First-principles data

| formula | symmetry | case | method | remark | distance from the Li atom to its nearest neighbour, N (charge +4) [Å] | displacement of the Li atom from the lattice site (charge +4) [Å] |
|---|---|---|---|---|---|---|
| gallium aluminum nitride GaAl7N8 | Cm, monoclinic | lithium-on-aluminum substitution, atomically ordered alloy, substitution at the 2a Wyckoff site, 4 neighbouring N atoms, average site–N distance 1.90 Å | DFT-r2SCAN | this charge state isn't settled | 1.89 | 1.73 |